Crystal  Space group  Case  Theory  Result  observed
Sc3Co4Pd2In3  P-3m1, No. 164  (01-14) surface  r²SCAN  electron work function 4.2 eV  -
ZrMoN2  P63/mmc, No. 194  -  r²SCAN  elastic shear modulus 126 GPa; modulus of elasticity 330 GPa  -
Li2Ti2VN5  P-1, No. 2  -  r²SCAN  V/N 9 Å3/atom  -
beryllium phosphide  I-42d, No. 122  -  r2SCAN+rVV10  mass density 2.26 g cm⁻³; cohesion energy 4.08 eV per atom  Be3P2 (cubic, anti-Mn2O3 type, Ia-3): density 2.25 g/cm³ (298 K)
Ba2SnMo2O10  P-1  no spin  r²SCAN  mass density 4.77 g cm⁻³; cohesion energy 5.61 eV per atom  -
LiVWO6  P-1, No. 2  -  r2SCAN+rVV10  V/N 11 Å3/atom  -
AgSc2O2(PO4)  P21/c  -  r2SCAN+rVV10  mass density 4.54 g cm⁻³; formation energy ΔEcp relative to the most competing phases 73 meV atom⁻¹; cohesion energy 6.10 eV per atom  -
Cu3InO3  P2/c, No. 13  -  r²SCAN  mass density 6.46 g cm⁻³; formation energy ΔEcp relative to the most competing phases 58 meV atom⁻¹; cohesion energy 4.16 eV per atom; electronic DOS g(EF) 0.02 per eV per atom  -
Mn2N3  Cmc21, No. 36  -  r²SCAN  computed energy band gap 0.0 eV  -
In2SiSe5  P-1, No. 2  -  r2SCAN+rVV10  computed energy band gap 0.6 eV  -
Ta3Mo3C  Fd-3m  -  r²SCAN  enthalpy of formation -0.2 eV per atom  -
NiCuSi2  Cmm2  -  r²SCAN  enthalpy of formation -0.3 eV per atom  -
Li2FeF4  Pbam, No. 55  -  the RPA on two polymorphs  RPA correction to the energy relative to the starting structure 0.0 meV atom⁻¹; ΔE_RPA relative to the initial structure 0.0 meV atom⁻¹; extra stabilisation relative to the starting phase due to the random phase approximation 0.0 meV atom⁻¹  -
LaMnAlO4  Pca21  -  r2SCAN+U  maximum magnetic moment on an individual atom 4.19 μB; magnetization 0.00 T; energy of the lowest non-ferromagnetic order relative to the ferromagnetic state -12 meV per magnetic atom  -
sodium nickel phosphate  Fdd2, No. 43  -  HSE06  enthalpy of formation -2.1 eV per atom  -
RbLiO2  Cmme, No. 67  -  r²SCAN  computed minimum direct band gap 4.10 eV  -